First-principles data

DFT (PBEsol) gives tetragonal Ru9Ta2W (P4/mmm) (under biaxial strain of +0.5% in the (001) plane) a density of states within about 0.4 eV of the Fermi energy of 1.019 states/eV per atom, a strain energy per atom of 1.082 meV atom⁻¹ and a mean biaxial stress (tension positive) of 2.268 GPa.